Computed values

According to PBE0-D3(BJ)//ωB97X-D3(BJ), the gas-phase reaction SiCl(CH3)3 + Si(OOH)(OSiH3)3 → Si(CH3)3(OOSi(OSiH3)3) + HCl (second reactant: a molecular model of a hydroperoxide; surface modeled: silica) (remark: not checked against measurements) has an activation enthalpy at 298 K (from separated reactants, singlet path) of 96.4 kJ/mol.
At the PBE0-D3(BJ) level, the gas-phase reaction TaF5 + SiH4 → TaHF4 + SiH3F (remark: not checked against measurements) shows an activation enthalpy at 298 K (one step, from separated reactants) of 70.3 kJ/mol and an activation entropy at 298 K and 1 bar (one step, from separated reactants) of -134 J/(mol K).
According to ωB97M-V//PBE0-D3(BJ), the gas-phase reaction GeH4 + H2S → GeH3(SH) + H2 (remark: not checked against measurements; the barrier from the reactants' complex may be much higher) has an activation enthalpy at 298 K (one step, from separated reactants) of 228.2 kJ/mol, a Gibbs energy of activation at 298 K and 1 bar (one step, from separated reactants) of 263 kJ/mol, a Gibbs energy of activation at 500 K and 1 bar (one step, from separated reactants) of 286 kJ/mol and a Gibbs energy of activation at 700 K and 1 bar (one step, from separated reactants) of 309 kJ/mol.
According to CCSD(T)//PBE0-D3(BJ), the gas-phase reaction MoCpMe(CO)3 + H2 → MoHMe(CO)3 + CpH (remark: not checked against measurements; the saddle lies below the separated products; oxidative addition wasn't searched) has an activation enthalpy at 298 K (one step, from separated reactants) of 254.3 kJ/mol.
At the r2SCAN-D4//ωB97X-D3(BJ) level, the gas-phase abstraction Ga(C2H5)3 + H → Ga(C2H4)(C2H5)2 + H2 (remark: the same calculation in ωB97M-V missed its lab check on activation energies) shows an activation enthalpy at 298 K (from separated reactants, doublet path) of -16.7 kJ/mol.
At the ωB97M-V//PBE0-D3(BJ) level, the gas-phase reaction GaH2(iBu) → GaH + isobutane (remark: not checked against measurements) shows an activation enthalpy at 298 K (one step) of 269.0 kJ/mol, a Gibbs energy of activation at 298 K and 1 bar (one step) of 267 kJ/mol, a Gibbs energy of activation at 500 K and 1 bar (one step) of 267 kJ/mol and a Gibbs energy of activation at 700 K and 1 bar (one step) of 266 kJ/mol.
According to r2SCAN-D4//PBE0-D3(BJ), the gas-phase reaction Te(OiPr)2 → TeH(OiPr) + Me2CO (remark: not checked against measurements) has an activation enthalpy at 298 K (one step) of 160.9 kJ/mol.
According to CCSD(T)//ωB97X-D3(BJ), the oxidative addition reaction Ru(CO)$_{4}$ + CH$_{3}$OH → RuH(CH$_{3}$O)(CO)$_{4}$ in the gas phase (remark: the same calculation in ωB97M-V missed its lab check on activation energies; its basis overbinds saddles with such heavy atoms, so the barrier is probably too low) has an activation enthalpy at 298 K (from separated reactants, singlet path) of 64.0 kJ/mol.
According to PBE0-D3(BJ), the gas-phase reaction SiH(NMe2)3 + H2O → Si(NMe2)3(OH) + H2 (remark: not checked against measurements; the barrier from the reactants' complex may be much higher) has an activation enthalpy at 298 K (one step, from separated reactants) of 134.9 kJ/mol and an activation entropy at 298 K and 1 bar (one step, from separated reactants) of -165 J/(mol K).
At the ωB97M-V//PBE0-D3(BJ) level, the gas-phase reaction Pt(iPr-amd)2 + H2O → Pt(OH)(iPr-amd) + HiPr-amd (iPr-amd: N,N'-diisopropylacetamidinato) (remark: not checked against measurements; the saddle lies below the separated products; the barrier from the reactants' complex may be much higher) shows an activation enthalpy at 298 K (one step, from separated reactants) of 64.8 kJ/mol, a Gibbs energy of activation at 298 K and 1 bar (one step, from separated reactants) of 112 kJ/mol, a Gibbs energy of activation at 500 K and 1 bar (one step, from separated reactants) of 145 kJ/mol and a Gibbs energy of activation at 700 K and 1 bar (one step, from separated reactants) of 179 kJ/mol.
According to optB88-vdW//PBE0-D3(BJ), the gas-phase reaction NCCHO → HCN + CO (remark: the same calculation in ωB97M-V missed its lab check on main-group barriers) has an activation enthalpy at 298 K (one step) of 247.9 kJ/mol.
At the r2SCAN+rVV10//PBE0-D3(BJ) level, the gas-phase reaction Al(CH3CH(CH3)O)(CH3)2 → Al(CH3)3 + CH3CHO (remark: the same calculation in ωB97M-V missed its lab check on main-group barriers; the saddle lies below the separated products) shows an activation enthalpy at 298 K (one step) of 140.8 kJ/mol.